## the gas-phase dissociative ionization e⁻ + nHexNH2 → NH2CH2CH2CH2CH2 + C2H5⁺ + 2 e⁻, parent molecule: hexylamine
CCSD(T)//ωB97X-D3(BJ) results
minimum energy thermochemically required for the reaction at 0 K: 11.83 eV

## cubic GaAs, migration of the P_As–Vac_As pair, path: the lowest for long-range travel, charge +1
DFT-r2SCAN results
migration barrier: 2.55 eV